Calculated properties

## TiSnSe4, sheet, on the lattice of HfSnSe4
vdW-DF2 results
remark: doubtful
density of states within about 0.2 eV of the Fermi energy: 0.276 states/eV per atom

## TiPdZn₂ (Fm3̄m)
PBE results
density of states within about 0.2 eV of the Fermi energy: 0.532 states/eV per atom
average electron speed at the Fermi level: 3.093 10⁵ m/s

## ZrTiN2 (P-6m2), started as P-6m2
SCAN results
density of states within about 0.2 eV of the Fermi energy: 0.277 states/eV per atom

## TaRuIrCo (Pmmm), -1.5% (100) biaxial strain, out-of-plane dimension fixed
r2SCAN results
density of states within about 0.2 eV of the Fermi energy: 0.723 states/eV per atom
average electron speed at the Fermi level: 4.375 10⁵ m/s
elastic strain energy: 13.58 meV atom⁻¹
mean biaxial stress (tension positive): -10.78 GPa

## Ta₃CrSe₈, nanosheet
LDA results
density of states within about 0.2 eV of the Fermi energy: 0.318 states/eV per atom
electron spin polarization in an energy window around EF: -29.32 %

## PdNiSi (P3m1), +1.5% [11̄00] uniaxial strain
LDA (VWN) results
density of states within about 0.2 eV of the Fermi energy: 0.504 states/eV per atom

## TaNbVN₃ (P3m1), +1% [11̄00] uniaxial strain
MS2 results
density of states within about 0.2 eV of the Fermi energy: 0.088 states/eV per atom

## IrCu3 (I4/mmm)
PBE results
density of states within about 0.2 eV of the Fermi energy: 0.834 states/eV per atom
average electron speed at the Fermi level: 2.295 10⁵ m/s

## BaAg₂As₂ (I4/mmm), +3% [100] uniaxial strain
PBEsol results
density of states within about 0.2 eV of the Fermi energy: 0.389 states/eV per atom
elastic strain energy: 4.526 meV atom⁻¹
uniaxial stress (+ tensile, − compressive): 2.155 GPa

## BaNi₂Ge₂ (I4/mmm)
PBEsol results
density of states within about 0.2 eV of the Fermi energy: 0.628 states/eV per atom

## MoCoSi2 (P4/mmm)
r2SCAN results
density of states within about 0.2 eV of the Fermi energy: 0.706 states/eV per atom
average electron speed at the Fermi level: 3.726 10⁵ m/s

## NiCu5Al2 (R-3m), on the lattice of AgCu5Al2
PBEsol results
density of states within about 0.2 eV of the Fermi energy: 0.348 states/eV per atom